First-principles data

| formula | space group | theory | remark | energy of mixing ΔE_mix (reference states: CuC₄N₆ and CoC₄N₆, both in space group P42/mnm) [meV atom⁻¹] |
|---|---|---|---|---|
| orthorhombic CoCuC₈N₁₂ | Cmmm | rev-vdW-DF2 | not the ground state; doubtful: the cell and its end members may not have kept one structure | 0.341 |